orthorhombic HfO2 (hafnium oxide) (Pca21, no. 29), defect pair of the hydrogen interstitial and titanium incorporated on the hafnium sublattice, charge 0, spin 1/2, about C1 symmetry, nucleus: Hf with 7 O at 2.03 to 2.23 Å, 3.89 Å from the atom with the most spin | DD-PBE0 on HSE06 geometries (remark: hardly checked against measurements for such a metal; the electron may be partly the host's own; the isotropic part lacks core polarization) | isotropic hyperfine coupling constant of ¹⁷⁷Hf: 4.14 MHz | dipolar ¹⁷⁷Hf hyperfine coupling constant T (A∥ = a_iso + 2T): 0.31 MHz